aqueous cleavage of the Si-O bond of Si(OH)3-OB(OH)3⁻ (a cluster model of borosilicate glass) by F⁻, 3 added explicit waters, c(etchant) = 1 mol/L, along the associative path by ωB97M-V/SMD//B3LYP-D4 (remark: this method missed its lab check; continuum solvation is poor at so high a charge) => Gibbs energy of activation at 25 °C taken as the largest increase from the reactants or any preceding minimum 81.0 kJ/mol, log10 of the per-bond transition state theory rate in s⁻¹ at 25 °C in 1 M etchant -1.4, log10 of the dilute-limit bimolecular TST rate constant per bond in M⁻¹ s⁻¹ at 25 °C -1.4
H3PO4-mediated Si–O bond scission in aqueous Si(OH)3-OTi(OH)3 (a molecular model of titanium silicate), with 3 extra explicit water molecules and 1 M etchant, via an associative route other than the lowest route identified by r2SCAN-D4/SMD//B3LYP-D4 (remark: this method missed its lab check; the metal has fewer neighbors than in many solids, so may react far more easily than its film; the metal may hold too few waters; forms with a further bridge, which can be much lower, were left out) => Gibbs energy of activation at 25 °C taken as the largest increase from the reactants or any preceding minimum 72.3 kJ/mol
Ge(OH)3-SiH3 + H2O2 reaction in water (Ge–Si bond oxidation, cluster model of SiGe), 1 M etchant, +3 explicit H2O, multi-step oxidation by ωB97M-V/C-PCM//B3LYP-D4 (remark: this method missed its lab check; ωB97M-V's barriers for Ge and SiGe are far above those from measured etch rates) => Gibbs energy of activation at 25 °C taken as the largest increase from the reactants or any preceding minimum 103.7 kJ/mol, log10 of the per-bond transition state theory rate in s⁻¹ at 25 °C in 1 M etchant -5.4
aqueous cleavage of the Si-F bond of Si(OSiH3)(OH)2-F (a cluster model of fluorinated SiO2) by OH⁻, 3 added explicit waters, c(etchant) = 1 mol/L, along the associative path by ωB97M-V/SMD//B3LYP-D4 (remark: this method missed its lab check) => Gibbs energy of activation at 25 °C taken as the largest increase from the reactants or any preceding minimum 50.1 kJ/mol, log10 of the per-bond transition state theory rate in s⁻¹ at 25 °C in 1 M etchant 4.0, log10 of the dilute-limit bimolecular TST rate constant per bond in M⁻¹ s⁻¹ at 25 °C 8.4
OH⁻-mediated Si–O bond scission in the SiO2 model cluster Si(OH)2F-OSi(OH)3 in water, 1 further explicit water, etchant at 1 mol/L, associative path by DLPNO-CCSD(T)/CBS//B3LYP-D4 plus ωB97M-V/SMD solvation (remark: this method missed its lab check; with so few waters the separated reactants lie too high, so the etchant seems too reactive) => Gibbs energy of activation at 25 °C taken as the largest increase from the reactants or any preceding minimum 41.8 kJ/mol, log10 of the per-bond transition state theory rate in s⁻¹ at 25 °C in 1 M etchant 5.5
the aqueous cleavage of the Sc-O bond of Sc(OH)F(H2O)-OSc(OH)2(H2O) (a cluster model of Sc2O3) by HF, 3 further explicit waters, etchant at 1 mol/L, a path on which the metal first binds the new group by LC-ωPBE-D3(BJ)/SMD//B3LYP-D4 (remark: this method missed its lab check; the metal has fewer neighbors than in many solids, so may react far more easily than its film; the metal may hold too few waters; ωB97M-V's barriers on metals are below measured ones; forms with a further bridge, which can be much lower, were left out) => Gibbs energy of activation at 25 °C taken as the largest increase from the reactants or any preceding minimum 46.6 kJ/mol, log10 of the per-bond transition state theory rate in s⁻¹ at 25 °C in 1 M etchant 4.6
Ge–Ge bond scission by aqueous HF2⁻ in Ge(SiH3)2(OH)-GeH3 (SiGe cluster model), plus 3 explicit H2O, etchant conc. 1 M, proceeding directly with no adduct on a path other than the lowest found by PBE0-D3(BJ)/SMD//B3LYP-D4 (remark: this method missed its lab check; ωB97M-V's barriers for Ge and SiGe are far above those from measured etch rates) => Gibbs energy of activation at 25 °C taken as the largest increase from the reactants or any preceding minimum 154.7 kJ/mol
the aqueous cleavage of the Y-O bond of Y(OH)2(H2O)-OSi(OH)3 (a cluster model of a silicate of Y) by HF, 3 further explicit waters, etchant at 1 mol/L, a path on which the metal first binds the new group by ωB97M-V/C-PCM//B3LYP-D4 (remark: this method missed its lab check; the metal has fewer neighbors than in many solids, so may react far more easily than its film; the metal may hold too few waters; ωB97M-V's barriers on metals are below measured ones; forms with a further bridge, which can be much lower, were left out) => Gibbs energy of activation at 25 °C taken as the largest increase from the reactants or any preceding minimum 50.7 kJ/mol, log10 of the per-bond transition state theory rate in s⁻¹ at 25 °C in 1 M etchant 3.9
rupture of the Ge–Si bond of Ge(SiH3)(OH)2-SiH3 (a molecular model of SiGe) on water attack assisted by 1,2-diaminoethane in aqueous medium, 3 added explicit waters, c(etchant) = 1 mol/L, along the associative path by LC-ωPBE-D3(BJ)/SMD//B3LYP-D4 (remark: this method missed its lab check; ωB97M-V's barriers for Ge and SiGe are far above those from measured etch rates) => Gibbs energy of activation at 25 °C taken as the largest increase from the reactants or any preceding minimum 103.2 kJ/mol, log10 of the per-bond transition state theory rate in s⁻¹ at 25 °C in 1 M etchant -5.3
Si-C cleavage by HF2⁻(aq) in Si(OH)3-CH2SiH3 (cluster model for SiC or SiCO), 2 further explicit waters, etchant at 1 mol/L, an alternative to the lowest path found, dissociative path by DLPNO-CCSD(T)/CBS//B3LYP-D4 plus ωB97M-V/SMD solvation (remark: this method missed its lab check) => Gibbs energy of activation at 25 °C taken as the largest increase from the reactants or any preceding minimum 185.2 kJ/mol
hydrolytic scission of the Si–Si bond of the silicon model cluster Si(OH)3-SiH3 in water with F⁻ assistance, with 3 extra explicit water molecules and 1 M etchant, via an associative route other than the lowest route identified by ωB97M-V/SMD//B3LYP-D4 (remark: this method missed its lab check) => Gibbs energy of activation at 25 °C taken as the largest increase from the reactants or any preceding minimum 76.5 kJ/mol
Si–O bond scission in aqueous Si(OSiH3)(OH)F-OSiH3, a molecular model of SiO2, by H2O with the aid of H3PO4, 3 added explicit waters, c(etchant) = 1 mol/L, along the associative path by ωB97M-V/SMD//B3LYP-D4 (remark: this method missed its lab check) => Gibbs energy of activation at 25 °C taken as the largest increase from the reactants or any preceding minimum 64.5 kJ/mol, log10 of the per-bond transition state theory rate in s⁻¹ at 25 °C in 1 M etchant 1.5, log10 of the dilute-limit bimolecular TST rate constant per bond in M⁻¹ s⁻¹ at 25 °C 1.5